Calculations on As on Ga's site with added H near the interface of Al2O3 on As-terminated In0.5Ga0.5As(001) (at a depth of 5.5 Å in In₀.₅Ga₀.₅As, measured from interface 1 between its upper As-terminated (001) face and Al₂O₃) with HSE06 (remark: one site in one model; this method missed its lab check) yield an isotropic As-75 hyperfine coupling of the atom with the most spin (charge state 0) of 283.6 MHz.